First-principles data

Compound  Case  Theory  Remark  Net Bader charge per area of the F [e/nm²]
CsCl-type NiAl(110) / F (3.4 atoms/nm²) / CsCl-type NiAl(110) stack  lower layer first, close-packed rows parallel  DFT-r2SCAN  an idealized interface  -3.6